Computed values

Within DFT-PBEsol, MnPtF₆(10-10) [R-3, #148] (4.5 Å thick film) (remark: not the ground state) is found to have a calculated energy gap of 0.17 eV.

Within v2-sregTM, HfZr₃Nb(0 1 0) [P-1, #2] (14.0 Å thick film) is found to have a calculated energy gap of 0.00 eV.

Within DFT (LDA), NaTaN2 [I-42d] is found to have a calculated energy gap of 2.59 eV.

Ag₂PbBr₄(1 1 0) [C2/m, #12] (12.7 Å thick film) was studied in HISS, where its calculated energy gap equals 3.83 eV.